Calculated properties

compound, system, theory, remark, "energy of adsorption, negative when adsorption is favorable [eV]"
"Cl2/α-quartz SiO2(0001) (bare, Si–O–Si-terminated)", "coverage 0.70 per nm², intact", ωB97M-V//r²SCAN+rVV10, not checked against measurements, -0.21